Calculated properties

Q: What does PBEsol give for a neutral Ga_Se center (site 4 of 7) in a sheet of In6Ga2TeSe7 (32-atom supercell, elemental reference states)?
A: The formation energy is 3.00 eV.

Task: estimate the HSE06 result for a (100)-oriented surface of tetragonal intermetallic Pt3In (space group I4/mmm) (8.1 Å thick film).
Answer: density of states within about 0.2 eV of the Fermi level 0.541 states/eV per atom

Q: What does optB86b-vdW give for rhombohedral RuNi3Si4 (ruthenium nickel silicide) (space group R3)?
A: The density of states within about 0.4 eV of the Fermi level is 0.305 states/eV per atom.

Task: estimate the PET-OMAD-S+D3(BJ) (machine-learned potential) result for the (11-20) surface of MgZn3Te4 (space group P3m1) (8.7 Å film).
Answer: surface energy 0.51 J/m²